First-principles data

Q: What does GGA-PBE give for rocksalt potassium fluoride?
A: The B0 is 29 GPa.
Experiment gives it a bulk modulus of 30.5 GPa (NaCl structure, 298 K, adiabatic).